Computed values

| Formula | Symmetry | Theory | Formation energy [eV per atom] |
|---|---|---|---|
| Gd6AmO12 | R-3 | r2SCAN meta-GGA | -3.46 |
| La3Au4Si2 | C2/m | r2SCAN meta-GGA | -0.92 |
| Rb3KCu2Sb2 | Pm | r2SCAN+rVV10 | -0.38 |
| FeNi12Zn3 | P4/mmm | r2SCAN meta-GGA | -0.12 |
| C14H2F10N2O2 | P2_1/c | r2SCAN+rVV10 | -0.76 |
| Ni8RuSe8 | Fm-3m | r2SCAN meta-GGA | -0.35 |
| ZnMn2GaO6 | P1 | r2SCAN+U | -1.92 |
| Ra2BiTaO6 | C2/m | r2SCAN meta-GGA | -2.71 |